Simulation summary

In-Ga-Zn oxide (amorphous, 3:2:1 metal atomic ratio), In atom (bonded to 6 O; to 5 O without the defect; 3.88 Å from the defect) at an O vacancy (charge 0; the missing O was bonded to 2 In and 1 Ga; nearest metals In at 1.5 Å, In at 1.8 Å, Ga at 2.2 Å, In at 3.6 Å and Ga at 3.7 Å) / LAK on r²SCAN geometries (remark: such values missed their lab check, which had only other elements; a learned potential made the glass; the structure isn't a minimum in HSE06) / ¹¹⁵In nuclear quadrupole coupling constant (C_Q): 233 MHz
amorphous InZnO_x (In/Zn = 2/1), In atom (bonded to 5 O; to 6 O without the defect; 2.77 Å from the defect) at an O vacancy holding one H (charge +1; as H on metal; the missing O was bonded to 4 In; nearest metals In at 2.1 Å, In at 2.2 Å, In at 2.4 Å, In at 2.8 Å and Zn at 3.7 Å) / HSE06 on r²SCAN geometries (remark: such values missed their lab check, which had only other elements; a learned potential made the glass; the structure isn't a minimum in HSE06) / ¹¹⁵In nuclear quadrupole coupling constant (C_Q): -105 MHz
amorphous InGaO_x (In/Ga = 3/1), In atom (bonded to 6 O; 3.59 Å from the defect) at an O vacancy holding one H (charge -1; as H on metal; the missing O was bonded to 3 In and 1 Ga; nearest metals In at 2.1 Å, In at 2.2 Å, Ga at 2.5 Å, In at 2.7 Å and In at 3.6 Å) / LAK on r²SCAN geometries (remark: such values missed their lab check, which had only other elements; a learned potential made the glass; it may ionize in a larger cell; metals trap two of the electrons, and in HSE06 such forms are almost never as stable as charge +1) / ¹¹⁵In nuclear quadrupole coupling constant (C_Q): 184 MHz
a-In2O3, In atom (bonded to 5 O; 2.84 Å from the defect) at interstitial H (charge -1; as a hydroxyl; nearest metals In at 2.5 Å, In at 2.7 Å, In at 2.8 Å, In at 2.9 Å and In at 2.9 Å) / r²SCAN (remark: such values missed their lab check, which had only other elements; a learned potential made the glass; it may ionize in a larger cell; metals trap two of the electrons, and in HSE06 such forms are almost never as stable as charge +1; includes a lasting rearrangement of the glass) / ¹¹⁵In nuclear quadrupole coupling constant (C_Q): -155 MHz / asymmetry ηQ of the quadrupole coupling tensor: 0.82
In-Ga-Zn oxide (amorphous, 3:1:1 metal atomic ratio), In atom (bonded to 6 O; 3.54 Å from the defect) (the higher in coupling of 2 such) at an O vacancy with one H 2.1 Å away (charge -1; as H on metal; the missing O was bonded to 1 In and 3 Zn; the metals nearest to the vacant site are Zn at 1.6 Å, Zn at 1.9 Å, In at 2.0 Å, Zn at 2.7 Å and Zn at 3.3 Å) / r²SCAN (remark: such values missed their lab check, which had only other elements; a learned potential made the glass; it may ionize in a larger cell; metals trap two of the electrons, and in HSE06 such forms are almost never as stable as charge +1) / ¹¹⁵In nuclear quadrupole coupling constant (C_Q): 217 MHz / asymmetry ηQ of the quadrupole coupling tensor: 0.42